DFT results

Compound	Space group	System	Functional	Lowest optical phonon at the zone centre (negative if imaginary) [cm⁻¹]
FeNiCu2	I-4m2	-	LDA	203.7
BaPdPt₂O₆	#65	-	MACE-MPA-0 (machine-learned potential)	71.75
Na3LaCl6	R3	-	PET-OMat-S (machine-learned potential)	68.94
Tl₃AsS₃	#160	under biaxial strain of -0.8% in the (0001) plane	PBEsol	25.62